First-principles data

When FeZnSb (F-43m) is calculated with r2SCAN, the density is 7.24 g/cm³, the cohesive energy is 2.77 eV/atom and the states at Fermi level is 0.491 per eV per atom.
We ran PBE on Nb2Co2AlSb (I-42d) and found that its density is 7.47 g/cm³, its energy above competing phases is -3 meV/atom and its cohesive energy is 5.43 eV/atom.
When MgPd$_{3}$H (Pm-3m) is calculated with r2SCAN, the density is 9.01 g/cm³, the cohesive energy is 3.72 eV/atom and the states at Fermi level is 0.65 per eV per atom.
When RbBiO$_{3}$ (Pm-3m) is calculated with r2SCAN, the density is 7.43 g/cm³, the energy above competing phases is 86 meV/atom, the cohesive energy is 3.49 eV/atom and the states at Fermi level is 0.45 per eV per atom.
We ran PBE on Tl$_{3}$AsSe$_{3}$ (R3m) and found that its density is 5.83 g/cm³, its energy above competing phases is 61 meV/atom and its cohesive energy is 2.67 eV/atom.
We ran r²SCAN+U on BaFeAlO$_{4}$ (C2) and found that its density is 4.33 g/cm³ and its energy above competing phases is 8 meV/atom.
We ran r2SCAN on Li$_{7}$Rh$_{6}$IrB$_{4}$ (Cmmm) and found that its density is 6.73 g/cm³, its cohesive energy is 4.63 eV/atom and its states at Fermi level is 0.321 per eV per atom.
When LiNi$_{2}$F$_{6}$ (P4$_{2}$/mnm) is calculated with r2SCAN, the density is 4.33 g/cm³, the energy above competing phases is -4 meV/atom, the cohesive energy is 4.15 eV/atom and the states at Fermi level is 0.19 per eV per atom.
When LiScRh$_{2}$ (Fm-3m) is calculated with PBE, the density is 7.25 g/cm³, the energy above competing phases is 17 meV/atom, the cohesive energy is 4.88 eV/atom and the states at Fermi level is 0.40 per eV per atom.
When Co$_{3}$FeS$_{8}$ (R-3) is calculated with r2SCAN, the density is 4.89 g/cm³, the cohesive energy is 4.00 eV/atom and the states at Fermi level is 0.304 per eV per atom.
When LiCo$_{6}$Si$_{4}$P$_{2}$ (P6/mmm) is calculated with PBE, the density is 5.90 g/cm³, the cohesive energy is 4.89 eV/atom and the states at Fermi level is 0.22 per eV per atom.
When Mn$_{3}$CrO$_{8}$ (C2/m) is calculated with r²SCAN+U, the density is 5.14 g/cm³ and the energy above competing phases is 10 meV/atom.
We ran PBE on GdMnSi (P4/nmm) and found that its density is 7.12 g/cm³, its energy above competing phases is -2 meV/atom, its cohesive energy is 4.60 eV/atom and its states at Fermi level is 0.87 per eV per atom.
We ran PBE on CaCuBi (P6$_{3}$mc) and found that its density is 7.08 g/cm³, its energy above competing phases is 39 meV/atom, its cohesive energy is 3.14 eV/atom and its states at Fermi level is 0.05 per eV per atom.
We ran r2SCAN on FeBeB (Pnma) and found that its density is 5.56 g/cm³, its cohesive energy is 5.14 eV/atom and its states at Fermi level is 0.13 per eV per atom.
We ran r2SCAN on Na$_{2}$LiTlF$_{6}$ (R-3) and found that its density is 4.78 g/cm³ and its cohesive energy is 3.73 eV/atom.
When Mg$_{2}$NiRhO$_{6}$ (R3) is calculated with r²SCAN+U, the density is 5.07 g/cm³, the energy above competing phases is 86 meV/atom and the states at Fermi level is 0.06 per eV per atom.
Experiment gives NiSeO4 (Cmcm) a density of 4.808 g/cm³ (NiSO4 type, 298 K, X-ray density, X-ray powder diffraction). When NiSeO4 (Cmcm) is calculated with r²SCAN+U, the density is 4.77 g/cm³ and the energy above competing phases is -79 meV/atom.
We ran r²SCAN+U+rVV10 on V(OH)$_{2}$ (P-3m1) and found that its density is 3.46 g/cm³ and its energy above competing phases is 77 meV/atom.
We ran r²SCAN+D4 on La(OH)$_{3}$·H$_{2}$O (P1) and found that its density is 3.62 g/cm³.
We ran r2SCAN on YMg$_{2}$Ga (Cmcm) and found that its density is 3.54 g/cm³, its energy above competing phases is 116 meV/atom, its cohesive energy is 2.91 eV/atom and its states at Fermi level is 0.55 per eV per atom.
We ran PBE on CaNpO$_{4}$ (R-3m) and found that its density is 7.36 g/cm³, its energy above competing phases is -8 meV/atom, its cohesive energy is 6.19 eV/atom and its states at Fermi level is 0.88 per eV per atom.
We ran r2SCAN on RuO(PO$_{4}$) (P4/n) and found that its density is 4.75 g/cm³, its energy above competing phases is 30 meV/atom and its cohesive energy is 5.05 eV/atom.
We ran r2SCAN on Li$_{6}$ZnO$_{4}$ (P4$_{2}$/nmc) and found that its density is 2.92 g/cm³, its energy above competing phases is -10 meV/atom and its cohesive energy is 3.97 eV/atom.
We ran r2SCAN on ThNiSi (I4$_{1}$md) and found that its density is 9.09 g/cm³, its energy above competing phases is -36 meV/atom, its cohesive energy is 5.92 eV/atom and its states at Fermi level is 0.77 per eV per atom.
When NaAlGe$_{2}$O$_{6}$ (P-4) is calculated with r2SCAN, the density is 3.22 g/cm³, the energy above competing phases is 54 meV/atom and the cohesive energy is 5.14 eV/atom.
We ran r²SCAN+rVV10 on TlLuSe$_{2}$ (R-3m) and found that its density is 8.06 g/cm³ and its energy above competing phases is 16 meV/atom.
As measured, TaCl4 (phase not stated) has a density of 4.35 g/cm³. When TaCl4 (Immm) is calculated with PBE, the density is 3.40 g/cm³, the energy above competing phases is 17 meV/atom and the cohesive energy is 4.13 eV/atom.
When La4C2IBr4 (Immm) is calculated with r²SCAN+rVV10, the density is 5.45 g/cm³, the energy above competing phases is 10 meV/atom, the cohesive energy is 5.24 eV/atom and the states at Fermi level is 0.19 per eV per atom.
When CaNi3Mn4O12 (Im-3) is calculated with r²SCAN+U, the density is 5.53 g/cm³ and the energy above competing phases is 94 meV/atom.
When CaThI$_{6}$ (P-31c) is calculated with r²SCAN+rVV10, the density is 4.96 g/cm³, the energy above competing phases is 44 meV/atom and the cohesive energy is 3.68 eV/atom.
We ran r²SCAN+U on LuNiO$_{3}$ (R3) and found that its density is 8.87 g/cm³ and its energy above competing phases is 70 meV/atom.